* loss of one H atom from adsorbed HCOOH to the Rh(211) surface, leaving HCOO* and H*: RPBE//rev-vdW-DF2 energy barrier for the surface reaction from the adsorbed initial state 0.57 eV, transition-state level on the energy profile, with the gas-phase reactant as zero 0.19 eV
* CO adsorbed on Si-terminated tetragonal MoSi2(112) precovered with 15.7 Si per nm², 1.65 nm² cell: optB88-vdW//rev-vdW-DF2 (remark: the same calculation in rev-vdW-DF2 missed its lab check on clean surfaces; the surface itself rearranges; the layer rearranges into a lower form than its reference; the search may have missed a lower arrangement of the layer; the layer is metastable; the clean surface's cell may differ in width) shift in adsorption energy vs. the clean surface (positive if weaker) -0.72 eV
* amorphous Al2O3 with an amorphous HfO2 overlayer, O atom (bonded to 3 Al at 1.78 to 2.01 Å and 1 Hf at 2.66 Å; 2.4 Å from the defect's centre; 1.5 Å into the amorphous Al2O3 from the interface) at an O vacancy (charge 0; 0.3 Å into the amorphous Al2O3 from the interface) in a stack: r2SCAN ΔSCF on HSE06 geometries (remark: atoms' shifts narrowly missed their lab check; one small model of the interface) defect-induced shift in the O 1s binding energy of the same atom 0.09 eV
* polar orthorhombic (Pca21) ZrO2 with Ca on 3.12% of the cation sites and compensating vacancies on 1.56% of the O sites, (111) film at -1% biaxial strain, one quasi-random Zr31CaO63 cell, uniform polarization reversal with the polar and spacer layers swapping roles: r2SCAN+rVV10 (remark: this method missed its lab check; real films switch at far lower fields) intrinsic coercive field from the maximum slope of the switching path, forward 7.9 MV/cm, intrinsic coercive field from the maximum slope of the switching path, backward 6.4 MV/cm
* unsupported 6-cation-layer ZrO2 (101) slab cleaved from the tetragonal P42/nmc phase, bare slab with 1 Sr replacing surface-layer Zr and 1 oxygen vacancy per 45 Å² in-plane cell, indices in the 3.6 × 3.6 × 5.2 Å basis: LDA on r2SCAN+rVV10 geometries (remark: not checked against measurements) E_sol vs. SrO (rock salt, consumed) and ZrO2 (monoclinic, released) -1.770 eV per Sr, vacuum-level step change ΔΔE_vac (doped minus undoped, dopant side minus opposite side) -0.78 eV
* GaEt3 adsorbed on Si(111), with one CH3 on each top Si atom, molecular adsorption, coverage 0.87 nm⁻²: r2SCAN+rVV10 (remark: not checked against measurements) E_ads (negative for stable adsorption) -0.59 eV
* clean AlN(10-10) surface: r2SCAN ΔSCF on r2SCAN+rVV10 geometries (remark: its lab check passed, but had no case like this; its calibration, in a metal, may not carry over) Al 2p3/2 binding energy (interior line, about 4 Å deep, referenced to the vacuum level, calibrated to one measured line) 77.53 eV
* α-Al2O3, C interstitial defect (C_i), total spin moment of 1 μB in the +3 charge state and 0 μB in the +2 charge state: r2SCAN + one-dimensional multiphonon theory with HSE06 coupling (remark: the same atoms are lower as another defect; other routes probably dominate; such values missed their lab check badly, and real capture can be far faster) σ_n(T = 300 K) for direct multiphonon capture of an electron at a defect of charge +3 3.4e-24 cm²
* the aqueous cleavage of the Si-Si bond of Si(OSiH3)(SiH3)2-SiH3 (a cluster model of silicon under its native oxide) by HF, 3 further explicit waters, etchant at 1 mol/L, associative path: PBE0-D3(BJ)/SMD//B3LYP-D4 (remark: this method missed its lab check; the change with temperature is unreliable) log10 of the pseudo-first-order Eyring rate constant per bond in s⁻¹ at 80 °C and 1 mol/L etchant -3.9
* gaseous Al2Me6, name: trimethylaluminium dimer: ωB97M-V//ωB97X-D3(BJ) (remark: not checked against measurements) adiabatic electron affinity EA_ad (anion undergoes rearrangement) 0.13 eV
* rutile-structured TiO2 with Ca-for-Ti and F-for-O substitutions (1 and 2, respectively, per 8-f.u. supercell), energetically most favorable arrangement found, no external stress, P1 space group, axes of the rutile parent cell with a ≤ b, single-domain fixed-cell response at 0 K: DFT (LDA) (remark: the same calculation in r2SCAN+rVV10 missed its lab check; the cell is polar, so this may be a frozen ferroelectric's response; undoped rutile TiO2 comes out much too soft) average static dielectric constant 62.8, zero-frequency relative permittivity along a 63.6, static dielectric tensor component ε_bb 60.8, zero-frequency relative permittivity for E ∥ c 64.1
* scission of surface-bound CCO into surface-bound CO and a carbon adatom on Pt(111): RPBE//rev-vdW-DF2 (remark: not checked against measurements) surface reaction energy ΔE, each adsorbate in its own cell -0.47 eV
* pristine (10-10) facet of β-phase Si3N4, etch step HCl(g) → Cl (on 1 Si) + H (on 1 N) (HCl splitting its H-Cl bond, starting over Si and N), supercell cross-section 1.32 nm²: rev-vdW-DF2//r2SCAN+rVV10 (remark: not checked against measurements) E_ads of the reactant (negative if bound) -0.63 eV
* vacuum-separated HfO2 (101) slab containing 8 cation planes and constructed from the non-centrosymmetric orthorhombic structure (space group Pca2_1), polar c axis, F⁻ adsorption on the positive face and F-for-O substitution on the negative face, 1 of each per 36 Å² surface cell: r2SCAN+rVV10 (remark: not checked against measurements) avg. bond length (cation layer no. 1 from the +P surface) 2.061 angstrom, avg. bond length (cation layer no. 2 from the +P surface) 2.153 angstrom, avg. bond length (cation layer no. 3 from the +P surface) 2.141 angstrom, avg. bond length (cation layer no. 4 from the +P surface) 2.132 angstrom, avg. bond length (cation layer no. 5 from the +P surface) 2.129 angstrom, avg. bond length (cation layer no. 6 from the +P surface) 2.129 angstrom
* glassy InGaZnO4, O atom (bonded to 2 Ga and 1 Zn; 2.63 Å from the defect) at an O vacancy holding one H (charge +1; as H on metal; the missing O was bonded to 1 In, 2 Ga and 1 Zn; nearest metals Ga at 1.8 Å, Zn at 2.1 Å, In at 2.3 Å, Ga at 2.3 Å and Ga at 3.4 Å): HSE06 on r2SCAN geometries (remark: such values missed their lab check; a learned potential made the glass) ¹⁷O NMR quadrupolar coupling parameter C_Q 6.06 MHz
* isolated neutral Zn–Zn atom pair, lowest state found, head-on (180° c.m. scattering), c.m. energies: scalar-relativistic Hartree-Fock (remark: not checked against measurements) closest-approach distance at 1 eV 2.369 angstrom, closest-approach distance at 3 eV 1.949 angstrom, closest-approach distance at 10 eV 1.557 angstrom, closest-approach distance at 30 eV 1.268 angstrom, closest-approach distance at 100 eV 1.007 angstrom, closest-approach distance at 300 eV 0.780 angstrom
* N_O in amorphous In-Ga-Zn-O (In:Ga:Zn = 5:1:6), O site originally coordinated by two Zn at 2.02 and 2.03 Å and two In at 2.17 and 2.19 Å: hybrid DFT (HSE06) (remark: a learned potential made the glass; not checked against measurements, and a related check on crystals missed; the RPA puts such levels lower in energy; one site in one model) (−/+) charge transition level below the CBM 0.36 eV
* amorphous Ta2O5 with 4.7×10¹⁴ OH/cm², reaction EtOH → OEt* + H* (by O-H scission; EtOH = ethanol), supercell area 1.27 nm², p_gas = 10 Pa: transition-state theory on HSE06-D3(BJ)//r2SCAN+rVV10 (remark: r2SCAN+rVV10 missed its lab check on sticking probabilities; a lower path may exist; one patch of a glass that a learned potential made; the product can fall back, so it assumes a further step that takes 1 s; the slab has a lower form; with estimated vibrations) log10 of the net rate per site in s⁻¹ at 150 °C, ignoring competing reactions -2.2, log10 of the net rate per site in s⁻¹ at 250 °C, ignoring competing reactions -4.2, log10 of the net rate per site in s⁻¹ at 350 °C, ignoring competing reactions -5.7, log10 of the net rate per site in s⁻¹ at 450 °C, ignoring competing reactions -6.8
* gas-phase dissociation CuH(hfac)⁺ (rearranged) → CuH + hfac⁺ (rearranged), hfac: hexafluoroacetylacetonato: ωB97M-V//ωB97X-D3(BJ) (remark: not checked against measurements) dissociation energy at 0 K 5.55 eV
* reaction Ru(acac)2(CO)2* → Ru(acac)(CO)2* + acac* on Ru(0001) precovered with 7.5 H per nm², 1.59 nm² cell, acac: acetylacetonate: r2SCAN+rVV10//rev-vdW-DF2 (remark: the same calculation in rev-vdW-DF2 missed its lab check on clean surfaces' barriers; the saddle is mainly another motion than the bond's breaking; the clean surface's value is doubtful) transition-state energy relative to that on the clean surface, both referenced to the gas phase 0.50 eV
* layered hexagonal (held flat) GaN with Y on 8.33% of the cation sites, stress-free, one quasi-random Ga44Y4N48 cell: DFT (r2SCAN) (remark: not checked against measurements) lattice constant a 3.364 angstrom, lattice parameter c 4.755 angstrom
* amorphous In-Ga-Zn-O (In:Ga:Zn = 2:1:1), nearest metal to an H on metal at an O vacancy holding one H (charge -1; with two electrons trapped on metals): HSE06 on r2SCAN geometries (remark: such values missed their lab check, which had only other elements; a learned potential made the glass; most sites may ionize in a larger cell; some sites include a lasting rearrangement of the glass; most sites are probably less stable than at charge +1) average absolute ¹¹⁵In quadrupole coupling constant C_Q over 4 sites occupied by In 328 MHz, lower end of the range of ¹¹⁵In C_Q magnitudes at 4 indium sites 165 MHz, magnitude of the ¹¹⁵In NQCC C_Q, highest of 4 In-occupied sites 439 MHz, standard deviation (1σ) of the magnitude of the ¹¹⁵In quadrupolar coupling constant C_Q over 4 In sites 126 MHz
* single gas-phase pair of neutral Pd and Au atoms, lowest state found, head-on (180° c.m. scattering), c.m. energies: scalar-relativistic ωB97M-V (remark: not checked against measurements) closest-approach distance at 1000 eV 0.745 angstrom, closest-approach distance at 3000 eV 0.548 angstrom
* removal of one hydrogen atom from an isolated WHCl3 molecule to leave WCl3: PBE0-D3(BJ)//ωB97X-D3(BJ) (remark: not checked against measurements) bond dissociation energy D_0 2.73 eV
* hafnium substituting for aluminum at the 180-degree domain wall on (21-30) in wurtzite AlN, IDB* with kinks 2.5 u.c. apart, migration step = shift of the existing kinks, q = +1, A_wall = 123 Å² per defect: LDA on r2SCAN+rVV10 geometries (remark: not checked against measurements) energy barrier for moving the defect-free domain wall over the same wall area 1.448 eV
* antipolar orthorhombic Hf0.5Zr0.5O2 (Pbca) with 6.25% of the cations replaced by Nb and 3.12% of the anions by N, stress-free, Hf15Zr15Nb2O62N2 SQS supercell, one configuration: DFT-PBEsol (remark: not checked against measurements) E − E_Pca2_1 -13.3 meV per formula unit
* h-BN, Ta interstitial defect (Ta_i): r2SCAN+rVV10 with HSE06 band edges (remark: a lower state may be missing) ZPL (h⁺ capture at q = 0) 3.00 eV, lattice reorganization energy λ (h⁺ capture, initial q = 0) 0.49 eV, average phonon energy for hole capture in charge state 0 103 meV, lower bound on the HR factor for hole capture at charge 0 4.8, classical barrier height E_b for nonradiative h⁺ capture at q = 0 3.19 eV, emission linewidth at room temperature for hole capture by the 0 charge state 0.54 eV
* adsorbed Si3H8 on alpha-cristobalite SiO2(101), 4.9 single SiOH/nm², molecular adsorption, coverage 0.61 nm⁻²: rev-vdW-DF2//r2SCAN+rVV10 (remark: the same calculation in r2SCAN+rVV10 missed its lab check) E_ads (negative for stable adsorption) -0.43 eV
* Cu substituting for Al at the Σ3 (112)[1-10] symmetric tilt grain boundary in RhAl with the CsCl structure, Al-site substitution at the loosest site, GB area per solute 0.87 nm²: DFT (r2SCAN) (remark: not checked against measurements) segregation energy from substitutional solution in the RhAl bulk (negative when the solute is bound) 0.48 eV
* N adlayer on the mixed Ni/Si-terminated NiSi(111) surface, cell cross-section 1.16 nm^2: rev-vdW-DF2 (remark: not checked against measurements; the surface itself rearranges) ΔE_f per adsorbate at 5.2 nm^-2 vs. N2(g), mean -0.68 eV, ΔE_f per adsorbate at 10.4 nm^-2 vs. N2(g), mean -0.67 eV, ΔE_f per adsorbate at 15.5 nm^-2 vs. N2(g), mean -0.43 eV
* OH⁻-induced rupture of the Si–Si bond in the model SiGe cluster SiH2(OH)-Si(GeH3)3 in water, associative attack at 1 molar etchant, with 3 more water molecules included explicitly: ωB97M-V/SMD//B3LYP-D4 (remark: this method missed its lab check; the change with temperature is unreliable) ΔG‡ at 80 °C (maximum rise in G from the reactants or any prior minimum) 52.1 kJ/mol, log10 of the pseudo-first-order Eyring rate constant per bond in s⁻¹ at 80 °C and 1 mol/L etchant 5.2
* amorphous In-Ga-Zn oxide (In:Ga:Zn = 2:1:2), O atom (bonded to 1 In and 3 Zn at 1.92 to 2.07 Å), defect-free, quenched sample 1: HSE06 on r2SCAN geometries (remark: such values missed their lab check; a learned potential made the glass; the sign means little, as η is near 1) ¹⁷O NMR quadrupolar coupling parameter C_Q -1.64 MHz